Calculated properties

Crystal, Symmetry, Case, Method, Remark, Work function [eV], measured
(0001) hexagonal niobium disilicide surface, -, 11.0 Å slab, r²SCAN, -, 4.1, NbSi2 (P6222): work function = 4.19 eV (298 K)
(010) monoclinic PtNi3Si4 surface, No. 11, 8.5 Å slab, r²SCAN+rVV10, -, 4.8, -
Pd2Au8Ag, -, "film, in (110) orientation,, around 8 Å in thickness, indices relative to the ordered structure's axes", r²SCAN, -, 5.0, -
Zr5Ru, C2/m, "(100) surface, 20.5 Å film", GGA-PBEsol, -, 3.5, -
(101) tetragonal LuPb2 surface, No. 139, 14.5 Å slab, r²SCAN+rVV10+SOC, -, 4.0, -
(100) monoclinic AuAsTe surface, No. 12, 11.5 Å slab, GGA-PBEsol, doubtful, 4.5, -
(110) cubic LiScPdSn surface, No. 216, 11.4 Å slab, r²SCAN+D3(BJ), -, 2.9, -
(100) tetragonal BaAg2GaSn surface, No. 129, 4.7 Å slab, vdW-DF3-opt2, -, 3.5, -
(100) tetragonal YNbSn surface, No. 129, 8.3 Å slab, r²SCAN+rVV10, -, 3.8, -
(110) monoclinic Zr2VN2 surface, No. 12, 8.2 Å slab, HSE06, -, 2.8, -
monoclinic TaW2S6, No. 8, "atomically thin sheet, 2 ML", r²SCAN+D3(BJ), -, 5.9, -
(11-20) trigonal La3GeS2 surface, No. 164, 10.6 Å slab, optB86b-vdW, -, 3.1, -
(11-20) trigonal Sc3Sb2S surface, No. 164, 5.9 Å slab, LDA, -, 4.0, -
BaCaSb, P4/nmm, "(100) surface, 7.4 Å film", GGA-PBEsol, -, 2.8, -
ZrMo4, -, "film, in (100) orientation,, parent-cubic {210} orientation, with a thickness of about 7 Å", optPBE-vdW, -, 4.5, -
W2P3, C2/m, "(100) surface, 10.4 Å film", HSE06, -, 5.5, -
(001) orthorhombic Pd6AgZn2 surface, No. 69, 12.0 Å slab, r²SCAN, -, 4.9, -
(11-20) rhombohedral ScCu4P2 surface, No. 166, 9.8 Å slab, GGA-PBEsol, -, 4.5, -
(110) monoclinic V8AlGe2 surface, No. 12, 7.9 Å slab, WC, -, 3.6, -
TiWO3, C2/m, "(001) surface, 13.3 Å film", r²SCAN+D3(BJ), -, 2.9, -
TaRu, -, "film, in (010) orientation,, roughly 10 Å in thickness, outermost Ru sites occupied by Cu", GGA-PBEsol, -, 4.6, -
CrFeSi, F-43m, "(110) surface, 13.1 Å film", TM, -, 4.7, -
(110) cubic BaSrIn surface, No. 216, 8.6 Å slab, GGA-PBEsol, -, 2.8, -
(10-10) trigonal Sc2Zr3N4 surface, No. 164, 11.1 Å slab, r²SCAN, -, 3.5, -